First-principles data

Crystal & Theory & Result \\
\hline
tetragonal NaMgAs(101)/orthorhombic As2O5(100) stack, fit 2 & r2SCAN+rVV10 & ideal work of separation 2.42 J/m^2; shortest interatomic distance across the interface 1.96 angstrom; interface dipole potential -3.40 eV \\
orthorhombic NiSi(001)/4H SiC(11-20) stack & r2SCAN+rVV10 & shortest interatomic distance across the interface 1.82 angstrom; interface dipole potential -0.423 eV \\